With r2SCAN-L, we obtain for a neutral silicon vacancy (V_Si) in Co3Si (Fm-3m) (32-atom cell, Co-rich) (remark: doubtful: it includes the strain energy of another functional's geometry) an E_form of 1.63 eV.
With PBEsol, we obtain for a neutral silver-on-chlorine antisite defect (Ag_Cl) in Cs2AgPbCl6 (I4/m) (40-atom cell, from the pure elements) (remark: doubtful) an E_form of 1.53 eV.
With HSE06, we obtain for a neutral aluminum vacancy (V_Al) (13-fold site) in TiCo2Al5 (I4/mmm) (32-atom cell, from the pure elements) (remark: doubtful: it includes the strain energy of another functional's geometry) an E_form of 3.46 eV.
With PET-MAD-S 1.6 (machine-learned potential), we obtain for a neutral tellurium vacancy (V_Te) (site 2 of 3) in Zn4STe3 (P1) (32-atom cell, from the pure elements) an E_form of 3.37 eV.
Calculations on a neutral yttrium vacancy (V_Y) in YScAsSe (R3m) (52-atom cell, from the pure elements) with r2SCAN+SOC (remark: doubtful: it includes the strain energy of another functional's geometry) yield an E_form of 2.53 eV.
With PBEsol, we obtain for a neutral iron vacancy (V_Fe) (site 3 of 3) in Fe7Ga (I4/mmm) (32-atom cell, Ga-rich) an E_form of 1.64 eV.
Calculations on neutral interstitial oxygen (O_i) in PtCu3 (Pm-3m) (32-atom cell, Cu-rich) with r2SCAN yield an E_form of 0.02 eV.
Calculations on a neutral arsenic vacancy (V_As) in Sc2AsSe (P4/mmm) (32-atom cell, from the pure elements) with r2SCAN yield an E_form of 3.76 eV.
Calculations on a neutral aluminum-on-lithium antisite defect (Al_Li) in Li2InAlSe4 (I-42m) (40-atom cell, from the pure elements) with r2SCAN+D3(BJ) (remark: doubtful: it includes the strain energy of another functional's geometry) yield an E_form of 3.16 eV.
With PET-MAD-S 1.6 (machine-learned potential), we obtain for a neutral aluminum vacancy (V_Al) in LaAu4ZnAl2 (R-3m) (32-atom cell, from the pure elements) an E_form of 1.23 eV.
Calculations on a neutral Ti vacancy (4-fold site) in Ti8CN4 (R-3m) (26-atom cell, from the pure elements) with HSE06 (remark: doubtful: it includes the strain energy of another functional's geometry) yield an E_form of 4.18 eV.
Calculations on a neutral zinc-on-lanthanum antisite defect (Zn_La) in LaZnPS (R-3m) (32-atom cell, from the pure elements) with PET-OMat-S (machine-learned potential) yield an E_form of 4.07 eV.
Calculations on a neutral S vacancy (site 1 of 3) in MgCd3S3Se (P3m1) (32-atom cell, from the pure elements) with r2SCAN yield an E_form of 4.04 eV.
Calculations on a neutral rubidium vacancy (V_Rb) in CsRbPdSe2 (Imm2) (35-atom cell, from the pure elements) with MACE-MPA-0 (machine-learned potential) yield an E_form of 1.53 eV.
With PBEsol, we obtain for neutral interstitial oxygen (O_i) in In3Ga2Al3P8 (Pm) (32-atom cell, from the pure elements) an E_form of -2.08 eV.
Calculations on a neutral rubidium vacancy (V_Rb) in Cs2RbGaF6 (Fm-3m) (40-atom cell, from the pure elements) with PBEsol yield an E_form of 6.02 eV.
Calculations on a neutral tin vacancy (V_Sn) (4-fold site) in Pd6AuSn12 (R-3) (38-atom cell, from the pure elements) with r2SCAN (remark: doubtful) yield an E_form of 1.05 eV.
Calculations on a neutral gold interstitial (Au_i) in Pd3Au12In (P4/mmm) (32-atom cell, from the pure elements) with PET-OMAD-S (machine-learned potential) yield an E_form of 3.88 eV.
With r2SCAN, we obtain for a neutral tin interstitial (Sn_i) in Pb5Sn3SSe7 (Pm) (32-atom cell, from the pure elements) an E_form of 2.52 eV.
With HSE06, we obtain for a neutral tin vacancy (V_Sn) (site 2 of 3) in La2Pd3InSn4 (P-4m2) (30-atom cell, from the pure elements) (remark: doubtful: it includes the strain energy of another functional's geometry) an E_form of 1.96 eV.
With PBEsol, we obtain for a neutral fluorine vacancy (V_F) (site 5 of 6) in NaCuZr2F11 (P-1) (30-atom cell, from the pure elements) (remark: doubtful) an E_form of 3.86 eV.
With LDA, we obtain for a neutral niobium vacancy (V_Nb) (14-fold site) in NbCo2Sn (Pmma) (32-atom cell, from the pure elements) (remark: doubtful: it includes the strain energy of another functional's geometry) an E_form of 1.22 eV.
Calculations on a neutral palladium vacancy (V_Pd) (site 1 of 2) in TiPd3 (I4/mmm) (32-atom cell, Pd-rich) with MACE-MPA-0 (machine-learned potential) yield an E_form of 1.60 eV.
Calculations on a neutral mercury vacancy (V_Hg) (4-fold site) in Hg2TeBr3 (P2_1/c) (24-atom cell, from the pure elements) with LDA (remark: doubtful: it includes the strain energy of another functional's geometry) yield an E_form of 1.71 eV.